Within r2SCAN+U, the titanium vanadium oxide TiV2O7 (#33) is found to have a net spin moment of 0.0 μ_B/atom.
Within r²SCAN, the zinc beryllium oxide ZnBe7O8 (#156) is found to have a net spin moment of 0.0 μ_B/atom.
the copper titanium oxide CuTiO3 (#2) was studied in HSEsol, where its optical dielectric constant equals 5.25, its lowest zone-center optical phonon frequency equals 131 cm⁻¹, its highest Γ-point phonon frequency including LO–TO splitting equals 854 cm⁻¹, its static birefringence Δn(0) equals 1.84 and its lowest IR-active phonon frequency equals 135 cm⁻¹.
intermetallic Y2Rh3Cu (#166) was studied in GGA-PBEsol, where its modulus of rigidity equals 55 GPa and its Young's modulus of elasticity equals 147 GPa.